DFT results

Compound, Case, Functional, Result
gas-phase adduct of RhCl(PF3) with HF preceding oxidative addition to form RhHClF(PF3), triplet spin state, ωB97X-D3(BJ), entropy at 298 K and 1 bar relative to the separated reactants -114.6 J/(mol K); Cl-H distance (additional bond between the two reactants) 2.07 Å; Cl-H Mayer bond order (additional bond between the two reactants) 0.14; total Hirshfeld charge on the first reactant's atoms 0.04 e; net spin population on the first reactant's atoms 1.96
Mo(CH3O)2Cl3···CH3OH precursor complex on the gas-phase protolysis pathway to Mo(CH3O)3Cl2 + HCl, 2S+1 = 2, ωB97X-D3(BJ), entropy at 298 K and 1 bar relative to the separated reactants -173.5 J/(mol K); total Hirshfeld charge on the first reactant's atoms -0.19 e; net spin population on the first reactant's atoms 0.98
reactant complex of the gas-phase ligand exchange Sn(N(CH3)2)4 + SiH2Cl2 → Sn(N(CH3)2)3Cl + SiH2ClN(CH3)2, singlet state, ωB97X-D3(BJ), entropy at 298 K and 1 bar relative to the separated reactants -191.4 J/(mol K); N-Si distance (additional bond between the two reactants) 2.24 Å; N-Si Mayer bond order (additional bond between the two reactants) 0.38; total Hirshfeld charge on the first reactant's atoms 0.43 e
product complex for the gas-phase ligand-exchange reaction TaHF4 + SiH4 → TaH2F3 + SiH3F, singlet state, ωB97X-D3(BJ), entropy at 298 K and 1 bar relative to the separated reactants -126.9 J/(mol K); total Hirshfeld charge on the first reactant's atoms -0.13 e